DFT results

1. Ti$_2$Pd$_2$Ag$_2$InAl (P$\bar{4}$m2): r2SCAN log moment slope with log volume 17.6, hydrostatic bulk modulus 135 GPa
2. MgPt$_2$In$_4$ (R$\bar{3}$m): r2SCAN electrons per atom (filled shells, Pt 5d) 9.1, band centre from the Fermi level (filled shells, Pt 5d) -3.52 eV, electrons per atom (filled shells, In 5s) 1.2, band centre from the Fermi level (filled shells, In 5s) -5.60 eV, electrons per atom (filled shells, In 5p) 2.0, band centre from the Fermi level (filled shells, In 5p) -3.25 eV
3. V$_2$Ni$_9$Rh (P4/mmm): r2SCAN states at the Fermi level 0.65 per eV per atom
4. C$_9$H$_{10}$N$_2$S$_2$ (P$\bar{1}$): r²SCAN+rVV10 energy above hull 227 meV/atom, cohesive energy 4.70 eV/atom, density 1.44 g/cm³
5. KSrAsO$_4$·8H$_2$O (I4$_1$md): r2SCAN electrons per atom (filled shells, K 3p) 6.0, band centre from the valence band top (filled shells, K 3p) -10.25 eV, electrons per atom (filled shells, H 1s) 0.4, band centre from the valence band top (filled shells, H 1s) -6.13 eV, electrons per atom (filled shells, As 4s) 0.5, band centre from the valence band top (filled shells, As 4s) -7.53 eV
6. Sr$_2$RhIrIn$_4$ (Amm2): r2SCAN electrons per atom (filled shells, Rh 4d) 8.6, band centre from the Fermi level (filled shells, Rh 4d) -1.96 eV, electrons per atom (filled shells, Ir 5d) 8.4, band centre from the Fermi level (filled shells, Ir 5d) -2.10 eV, electrons per atom (filled shells, In 5s) 1.2, band centre from the Fermi level (filled shells, In 5s) -5.66 eV
7. MnNi$_4$Zn$_3$ (R$\bar{3}$m): r2SCAN site moments (Mn) 3.66 μB
8. MnPd$_7$Sb$_2$As$_2$ (I4/mmm): r²SCAN+SOC spin magnetisation 0.22 T
9. TbFe2Al10 (Cmcm): r2SCAN states at the Fermi level per eV per atom of its element (Tb 5d) 0.34, states at the Fermi level per eV per atom of its element (Fe 3d) 0.69, states at the Fermi level per eV per atom of its element (Al 3p) 0.14
10. AgInSn$_2$ (R3m): r2SCAN states at Fermi level with spin-orbit coupling 0.45 per eV per atom
11. Na$_5$Ni$_2$(CO$_3$)$_2$(PO$_4$)$_2$ (Pm): r²SCAN+U energy of formation -2.03 eV per atom
12. FeON (I4/mmm): r2SCAN bulk over shear modulus 2.66, longitudinal sound speed 7.23 km/s, transverse sound speed 3.62 km/s, mean sound speed 4.06 km/s, Debye temperature 551 K, minimum lattice thermal conductivity 1.7 W/(m K)
13. Y$_2$NiGa$_3$ (P3m1): r2SCAN mean Bader basin volume (Y) 15.9 Å³, mean Bader basin volume (Ni) 19.6 Å³, mean Bader basin volume (Ga) 22.1 Å³
14. Sc6GaSn2 (P-62m): r2SCAN net moment 0.56 μB per atom
15. Au$_3$Zn$_2$In$_2$ (C2/m): r2SCAN colour CIELAB (L*) 88, colour CIELAB (a*) 1, colour CIELAB (b*) 5, colour CIELAB (C*) 5
16. SrBi$_2$S$_4$ (R$\bar{3}$m): r²SCAN+rVV10 shifted to the HSE06 gap refractive index at 589 nm (across c) 3.47, refractive index at 589 nm (along c) 3.14